Computed values

According to HSE06, Ga<sub>2</sub>In<sub>3</sub>N<sub>2</sub>Sb<sub>3</sub> in C2 has a calculated energy band gap of 0.00 eV.

At the r2SCAN+D3(BJ) level, C5H5BrNO4Re in P-1 (at 3 GPa) shows a softest optical mode frequency at q = 0 (negative if unstable) of 32.07 cm⁻¹.

At the PET-MAD-S 1.6 (machine-learned potential) level, VTi<sub>2</sub>ZrC<sub>4</sub> in C2/m shows a Hill-averaged shear modulus G<sub>H</sub> of 163.9 GPa, a VRH-averaged elastic modulus E of 398.1 GPa, a polycrystalline Poisson's ratio ν (Hill average) of 0.214, a polycrystalline P-wave velocity of 8.997 km s⁻¹, a speed of sound (shear waves, polycrystal) of 5.424 km s⁻¹ and a Debye temperature from elastic constants of 811.5 K.

According to PBEsol+DMFT, VNa<sub>2</sub>S<sub>2</sub>F in C2/m (under 8 GPa pressure) has a maximum long-time d-shell magnetic moment in the paramagnetic phase of 0.964 μB, a max. instantaneous d moment of 2.071 μB and a mass enhancement m*/m of 1.985.

According to GGA-PBEsol, AuYOS in Cmme (under biaxial strain of +2% in the (001) plane, other dimensions fixed) (remark: doubtful) has a CBM effective mass of 0.86 m_0.

According to TM, AuFe<sub>4</sub>Mo in F-43m ((001) biaxial strain, ε = +2%) (remark: doubtful) has a DOS near E<sub>F</sub> (about ±0.2 eV) of 0.656 states/eV per atom, a spin polarization near E<sub>F</sub> of 8.56 % and a largest atomic spin magnetic moment of 1.918 μB.

According to HSE06, kesterite SnCu<sub>2</sub>MgSe<sub>4</sub> has a calculated direct band gap of 0.986 eV.

According to r²SCAN, Be<sub>4</sub>Hg<sub>2</sub>SeTe<sub>5</sub> in P3m1 has a bulk modulus B<sub>0</sub> of 52 GPa.

At the r²SCAN level, Cd<sub>3</sub>BeMg<sub>2</sub>Te<sub>6</sub> in P3m1 shows an E<sub>form</sub> of -0.66 eV per atom.

At the r2SCAN+SOC level, Sc<sub>6</sub>AsP<sub>2</sub>Sb<sub>3</sub> in C2/m (under biaxial strain of -1.5% in the (010) plane, other dimensions fixed) shows a calculated energy band gap of 0.00 eV.

According to r²SCAN, Mo<sub>8</sub>W<sub>2</sub>Nb in C2/m ((010) biaxial strain, ε = -2.4%) has a lattice parameter a of 9.770 angstrom, a b of 3.219 angstrom, a length of lattice vector c of 11.15 angstrom, a ρ<sub>calc</sub> of 12.06 g/cm^3, a nearest-neighbor distance averaged over all atoms of 2.700 angstrom and a shortest Nb–X distance (X in the first shell) of 2.727 angstrom.

At the HSE06 level, CrCuIn<sub>2</sub>S<sub>4</sub> in Amm2 (remark: doubtful: it includes the strain energy of another functional's geometry) shows an E<sub>form</sub> of -0.58 eV per atom.

According to GGA-PBEsol, Mn<sub>8</sub>P<sub>2</sub>Sb<sub>5</sub>As in Cm has a magnetic moment per atom of 0.93 μB/atom.

According to EV93, Al<sub>4</sub>ZnAs<sub>4</sub>S in R3m has a calculated direct band gap of 1.978 eV.

At the HSE06 level, BaLi4Sb2 in R-3m (+4.5% shear strain between [0001] and [11-20]) shows a calculated direct band gap of 1.659 eV and a median optical excitation energy of 3.897 eV.

At the r²SCAN level, PtNiTe<sub>10</sub> in C2/m ((001) biaxial strain, ε = +2%) shows an average volume per atom of 30.3 Å^3/atom.

At the GGA-PBEsol level, Al<sub>6</sub>PtNiRh<sub>4</sub> in C2/m shows a softest optical mode frequency at q = 0 (negative if unstable) of 68.13 cm⁻¹.

At the rev-vdW-DF2 level, LaHI<sub>2</sub> in P6<sub>3</sub>/mmc shows a calculated direct band gap of 2.867 eV.

According to r²SCAN, RbIn2TiCl6 in R3 (-1.5% biaxial strain in the (0001) plane) has a magnetic moment per atom of 0.10 μB/atom.

At the GGA-PBEsol level, Ni<sub>6</sub>AlZr in P4/mmm shows an E<sub>form</sub> of -0.45 eV per atom.

According to r2SCAN+rVV10, SnCdO<sub>2</sub>Br<sub>2</sub> in P4mm has a calculated energy band gap of 0.00 eV.

According to LDA, FeCs<sub>2</sub>Se<sub>2</sub>O<sub>6</sub> in R-3m (remark: doubtful: it includes the strain energy of another functional's geometry) has an E<sub>form</sub> of -1.44 eV per atom.

At the r2SCAN+rVV10 level, AlCuOSe in P4/nmm (under 0.5 GPa pressure) shows a DOS near E<sub>F</sub> (about ±0.2 eV) of 0.199 states/eV per atom.

In the lab, unstrained HgCl2 (Pnma) shows a band gap of 4.4 eV. At the RS-DDH level, HgCl2 in Pnma (+4.5% biaxial strain in the (100) plane) shows a calculated energy band gap of 5.71 eV.

At the CHGNet 0.3.0 (machine-learned potential) level, Co<sub>6</sub>Mo<sub>7</sub> in R-3m shows an average volume per atom of 13.2 Å^3/atom.

According to r2SCAN+D3(BJ), GeI<sub>3</sub> in R-3 ((10-10) biaxial strain, ε = -1.5%) has a calculated direct band gap of 2.188 eV.

At the LDA level, HfPtSe2Te2 in P3m1 (on the lattice of TiPtSe2Te2) shows a DOS near E<sub>F</sub> (about ±0.2 eV) of 0.219 states/eV per atom.

At the PET-MAD-S 1.6 (machine-learned potential) level, HfCa<sub>2</sub>Se<sub>4</sub> in I4/mmm (remark: without LO-TO splitting) shows a highest optical phonon frequency at Γ of 253 cm⁻¹.

At the LDA level, C<sub>5</sub>FeSe<sub>5</sub> in C2/c ((100) biaxial strain, ε = +1%) shows a calculated direct band gap of 1.700 eV.

According to GGA-PBEsol, chalcopyrite CuBSe<sub>2</sub> ((001) biaxial strain, ε = -3%) has a harmonic mean of the directional hole effective masses of 0.473 m_0, a median optical excitation energy of 4.494 eV, an E<sub>strain</sub> of 14.81 meV/atom and a direction-averaged in-plane stress σ<sub>ip</sub> (positive for tension) of -4.888 GPa.

According to HSE06, GeGaF<sub>5</sub> in C2/c (using the SnGaF<sub>5</sub> cell parameters) has a calculated energy band gap of 5.43 eV.

According to HSE06, B20 CrGe in P2<sub>1</sub>3 (uniaxial strain ∥ [111]: +1.5%) has a calculated energy band gap of 0.00 eV.